Simulation summary

* interstitial H near the interface of SiO2 on relaxed Si0.25Ge0.75(001), 1.0 Å into amorphous SiO2 from interface 2, bonded to 1 Ge + 1 Si at charge +1 and to 1 Si at charge -1: HSE06 (remark: one site in one model; a metastable level; this method missed its lab check; includes rebonding) vertical CTL from q = +1 to q = 0 with respect to the Si0.25Ge0.75 VBM 0.95 eV, reorganization energy in the final charge state, q = +1 → 0 0.38 eV, vertical CTL from q = 0 to q = +1 with respect to the Si0.25Ge0.75 VBM 0.00 eV, reorganization energy in the final charge state, q = 0 → +1 0.57 eV, mass-weighted structural difference between the equilibrium geometries in charge states +1 and 0 4.7 amu^½ Å